{"formula": "NbPt8Ga2", "sg": "C2/m", "xc": "r²SCAN", "CIE 1976 lightness": 82, "a* coordinate in CIELAB color space": -1, "CIE b*": 0.00, "chroma (C*ab)": 1}
{"formula": "Zr5AgSb3", "sg": "P63/mcm", "xc": "r²SCAN", "CIE 1976 lightness": 76, "a* coordinate in CIELAB color space": 1, "CIE b*": 8, "chroma (C*ab)": 8}
{"formula": "ScTaPt4", "sg": "C2/m", "xc": "r²SCAN", "CIE 1976 lightness": 75, "a* coordinate in CIELAB color space": -1, "CIE b*": -1, "chroma (C*ab)": 1}
{"formula": "Ag1 Ga5 Mg6", "sg": "Cmmm, no. 65", "xc": "r²SCAN", "CIE 1976 lightness": 88, "a* coordinate in CIELAB color space": 0.00, "CIE b*": -3, "chroma (C*ab)": 3}
{"formula": "Ni1 Se1 Y2", "sg": "Cmcm, no. 63", "xc": "r²SCAN", "CIE 1976 lightness": 71, "a* coordinate in CIELAB color space": 1, "CIE b*": 8, "chroma (C*ab)": 8}
{"formula": "Mg1 Sn6 Sr1", "sg": "Amm2, no. 38", "xc": "r²SCAN", "CIE 1976 lightness": 85, "a* coordinate in CIELAB color space": 0.00, "CIE b*": -3, "chroma (C*ab)": 3}
{"formula": "Cu2 Si1 Te4", "sg": "I-42m, no. 121", "xc": "r2SCAN+rVV10", "CIE 1976 lightness": 49, "a* coordinate in CIELAB color space": -6, "CIE b*": -7, "chroma (C*ab)": 9}
{"formula": "P1 S1 Y2", "sg": "R-3m, no. 166", "xc": "r²SCAN", "CIE 1976 lightness": 41, "a* coordinate in CIELAB color space": -10, "CIE b*": -23, "chroma (C*ab)": 25}
{"formula": "CaNi7O12", "sg": "Im-3", "xc": "r2SCAN+U", "CIE 1976 lightness": 60, "a* coordinate in CIELAB color space": 11, "CIE b*": -9, "chroma (C*ab)": 15}
{"formula": "Ge2 La1 Pd1", "sg": "Cmcm, no. 63", "xc": "r²SCAN", "CIE 1976 lightness": 76, "a* coordinate in CIELAB color space": -1, "CIE b*": 5, "chroma (C*ab)": 5}
{"formula": "NiZnGe", "sg": "F-43m", "xc": "r²SCAN", "CIE 1976 lightness": 74, "a* coordinate in CIELAB color space": 7, "CIE b*": 2, "chroma (C*ab)": 8}
{"formula": "Mg8Ag2Au", "sg": "C2/m", "xc": "r²SCAN", "CIE 1976 lightness": 92, "a* coordinate in CIELAB color space": 0.00, "CIE b*": 2, "chroma (C*ab)": 2}
{"formula": "Cu4 Ga1 Sn3 Sr2", "sg": "P-4m2, no. 115", "xc": "r²SCAN", "CIE 1976 lightness": 80, "a* coordinate in CIELAB color space": 2, "CIE b*": 20, "chroma (C*ab)": 21}
{"formula": "ordered NiSn0.5Ge0.5", "sg": "Pbcm, no. 57", "xc": "r²SCAN", "CIE 1976 lightness": 79, "a* coordinate in CIELAB color space": -2, "CIE b*": 6, "chroma (C*ab)": 6}
{"formula": "Al8 La3 Y1", "sg": "R3m, no. 160", "xc": "r²SCAN", "CIE 1976 lightness": 82, "a* coordinate in CIELAB color space": -3, "CIE b*": 2, "chroma (C*ab)": 3}
{"formula": "BaBiAs2", "sg": "C2/m", "xc": "r2SCAN+rVV10", "CIE 1976 lightness": 73, "a* coordinate in CIELAB color space": -1, "CIE b*": 2, "chroma (C*ab)": 2}